First-principles data

formula  space group  theory  volume [Å³ per atom]
tetragonal Y$_{2}$LiS$_{2}$F$_{3}$  No. 99  r²SCAN  15.8
monoclinic NbPbS$_{3}$  No. 7  r²SCAN  23.7
hexagonal ordered Ti$_{2}$Ge$_{0.5}$Si$_{0.5}$C  No. 187  r²SCAN  13.1
trigonal Ac$_{3}$Pm$_{2}$AsS$_{3}$  No. 156  r²SCAN+rVV10  29.4
CuGaBr4  P-42c  r²SCAN+rVV10  27.9
H6Si5O7  C2  PBE  17.9
CrCmO3  R-3c  r²SCAN+U  11.4
Sr2MgSb2  Cmc21  PBE  34.6